DFT results

- CsF2, thin film exposing the (001) face, ~11 Å thick, outermost F replaced by Br: hybrid DFT (HSE06) workfunction 5.4 eV
- Zr3C2N(10-10) slab (space group P-3m1, No. 164), 11.4 Å thin film: DFT (r2SCAN) workfunction 4.1 eV
- InAu3Sn (space group Pmmn), (100) surface, 5.5 Å film: DFT-PBEsol workfunction 4.6 eV
- La2In(001) slab (space group Pnma, No. 62), 9.8 Å thin film: DFT-PBEsol workfunction 3.3 eV
- Cu5Si (space group P-62m), (10-10) surface, 15.2 Å film: hybrid DFT (HSE06) workfunction 4.2 eV
- HfTa2NbC4 (space group R3m), (11-20) surface, 6.3 Å film: HISS workfunction 4.0 eV
- RhZn, thin film exposing the (110) face, around 10 Å in thickness: hybrid DFT (HSE06) workfunction 4.9 eV
- YTi2Co2 (space group I4/mmm), (100) surface, 16.4 Å film: r2SCAN+rVV10 workfunction 3.9 eV
- AgBrCl (space group Cm), sheet, 4 layers: r2SCAN+D3(BJ) (remark: doubtful) workfunction 6.5 eV
- TiTaSn, thin film exposing the (001) face, ~7 Å thick, outermost Sn replaced by Sb: DFT-PBEsol workfunction 3.5 eV
- ScPd2Ga(11-20) slab (space group P63/mmc, No. 194), 10.6 Å thin film: BEEF-vdW workfunction 4.4 eV
- Au5Cu(010) slab (space group Amm2, No. 38), 8.5 Å thin film: BEEF-vdW workfunction 5.2 eV
- RuPtZnAl(110) slab (space group F-43m, No. 216), 17.0 Å thin film: r2SCAN+SOC workfunction 4.9 eV
- YCu4Al2(101) slab (space group I4/mmm, No. 139), 7.9 Å thin film: DFT-PBEsol workfunction 4.8 eV
- Cr2B (space group I4/mcm), (100) surface, 5.1 Å film: DFT-PBEsol workfunction 3.9 eV; vs experiment: Cr2B (phase not stated): work function 2.58 eV (298 K)
- ZrCoNiZn(110) slab (space group F-43m, No. 216), 6.3 Å thin film: hybrid DFT (HSE06) workfunction 4.0 eV
- Ti2Ni2Zn3(0001) slab (space group R-3m, No. 166), 12.4 Å thin film: hybrid DFT (HSE06) workfunction 4.3 eV
- Mg4TiPt5 (space group P4/mmm), (110) surface, 8.3 Å film: DFT (r2SCAN) workfunction 4.2 eV
- Pd7Cu4In(001) slab (space group P-1, No. 2), 13.2 Å thin film: hybrid DFT (HSE06) workfunction 4.8 eV
- MnAu3, thin film exposing the (100) face, ~8 Å thick, outermost Au replaced by Ag: HSE12s workfunction 4.1 eV
- Hf3Ru2Ir(110) slab (space group P4/mmm, No. 123), 9.2 Å thin film: DFT-PBEsol workfunction 4.4 eV
- Hf2NbTe6, two-dimensional (2D) nanosheet: optB88-vdW workfunction 4.8 eV
- YPd2Si (space group Pnma), (100) surface, 7.3 Å film: DFT (r2SCAN) workfunction 4.6 eV
- Zr3TaSi2(110) slab (space group Fmm2, No. 42), 9.0 Å thin film: rMS-RPBEl workfunction 3.4 eV
- SbSe2, sheet: MS0 workfunction 5.3 eV
- ZrRhAs(010) slab (space group Pnma, No. 62), 5.9 Å thin film: DFT (r2SCAN) workfunction 4.2 eV
- Ca4AuAgN2(010) slab (space group Amm2, No. 38), 8.8 Å thin film: MS-PBEl workfunction 2.9 eV
- YIrSi3(100) slab (space group I4mm, No. 107), 8.3 Å thin film: DFT-PBEsol workfunction 4.3 eV
- Zr2TiSi2(100) slab (space group P4/mbm, No. 127), 3.4 Å thin film: hybrid DFT (HSE06) workfunction 3.6 eV
- Co3Ga2Al2(10-11) slab (space group R-3m, No. 166), 10.2 Å thin film: DFT-PBEsol workfunction 4.1 eV
- IrRh3Cu3(0001) slab (space group P63/m, No. 176), 8.6 Å thin film: DFT (r2SCAN) workfunction 5.1 eV
- Mo3Al8(100) slab (space group C2/m, No. 12), 9.0 Å thin film: DFT-PBEsol workfunction 4.1 eV